Simulation summary

CaAg2SnS4 in I-42m | HSE06 | calculated min. direct gap: 2.10 eV | calculated Eg (with SOC): 2.09 eV | calculated direct band gap with SOC: 2.09 eV
KNaCe2Br8 in P2/m | r2SCAN+U | electron effective mass m*: 42.00 m0